DFT results

We ran PBEsol on HSE06 geometries on hafnium-site calcium adjacent to a hydrogen interstitial in monoclinic hafnia (charge 0, spin 1/2, about C1 symmetry, nucleus: Hf with 7 O at 2.07 to 2.16 Å, 2.07 Å from the atom with the most spin) (remark: this charge is never the stable one; the isotropic part lacks core polarization) and found that its isotropic ¹⁷⁷Hf hyperfine coupling a is -17.5 MHz and its axial ¹⁷⁷Hf hyperfine coupling b (A∥ = a + 2b) is 0.59 MHz. We ran r2SCAN on HSE06 geometries on Y on Zr's site next to a vacancy of O in HfZrO4 (Pc) (polar orthorhombic phase, Hf and Zr in alternate (001) planes, charge 0, spin 1/2, on the O site with 1 Hf and 2 Zr at a mean 2.11 Å, about C1 symmetry, nucleus: Hf with 6 O at 2.03 to 2.20 Å, with the most spin) (remark: the isotropic part lacks core polarization) and found that its isotropic ¹⁷⁷Hf hyperfine coupling a is 139 MHz and its axial ¹⁷⁷Hf hyperfine coupling b (A∥ = a + 2b) is 9.81 MHz. We ran HSE06 on a silicon-on-hafnium antisite adjacent to a silicon-on-hafnium antisite in hafnon (hafnium silicate) (charge +1, spin 1/2, about C1 symmetry, nucleus: Hf with 8 O at 2.11 to 2.28 Å, 4.55 Å from the atom with the most spin) (remark: the isotropic part lacks core polarization) and found that its isotropic ¹⁷⁷Hf hyperfine coupling a is -1.27 MHz and its axial ¹⁷⁷Hf hyperfine coupling b (A∥ = a + 2b) is 0.05 MHz. When zirconium-site hafnium adjacent to a native oxygen interstitial in monoclinic zirconium dioxide (No. 14) (charge +1, spin 1/2, about C1 symmetry, nucleus: Hf with 8 O at 2.04 to 2.81 Å, part of the defect, 2.81 Å from the atom with the most spin) is calculated with r2SCAN on HSE06 geometries (remark: this charge is never the stable one; the isotropic part lacks core polarization), the isotropic ¹⁷⁷Hf hyperfine coupling a is 5.81 MHz and the axial ¹⁷⁷Hf hyperfine coupling b (A∥ = a + 2b) is 2.19 MHz. When nitrogen-site carbon adjacent to aluminum-site hafnium in w-aluminum nitride (charge +1, spin 1/2, about C3v symmetry, nucleus: Hf with 3 N at 2.02 to 2.03 Å and 1 C at 2.09 Å, part of the defect, 2.09 Å from the atom with the most spin) is calculated with r2SCAN on HSE06 geometries (remark: the isotropic part lacks core polarization), the isotropic ¹⁷⁷Hf hyperfine coupling a is 355 MHz and the axial ¹⁷⁷Hf hyperfine coupling b (A∥ = a + 2b) is 21.7 MHz. When indium-site hafnium adjacent to indium-site zinc in c-indium(III) oxide (charge +1, spin 1/2, on the In site with 6 O at a mean 2.19 Å and the In site with 6 O at a mean 2.19 Å, about C1 symmetry, nucleus: Hf with 6 O at 2.04 to 2.20 Å, part of the defect, 5.07 Å from the atom with the most spin) is calculated with HSE06 (remark: a lower, rearranged state exists; the isotropic part lacks core polarization), the isotropic ¹⁷⁷Hf hyperfine coupling a is -0.34 MHz and the axial ¹⁷⁷Hf hyperfine coupling b (A∥ = a + 2b) is 0.05 MHz. We ran DD-PBE0 on HSE06 geometries on gallium-site iron adjacent to gallium-site hafnium in monoclinic gallium(III) oxide (charge +1, spin 5/2, on the Ga site with 6 O at a mean 2.00 Å and the Ga site with 6 O at a mean 2.00 Å, about C1 symmetry, nucleus: Hf with 6 O at 2.01 to 2.15 Å, part of the defect, 3.13 Å from the atom with the most spin) (remark: hardly checked against measurements for such a metal; the isotropic part lacks core polarization) and found that its isotropic ¹⁷⁷Hf hyperfine coupling a is 1.43 MHz and its axial ¹⁷⁷Hf hyperfine coupling b (A∥ = a + 2b) is 0.11 MHz.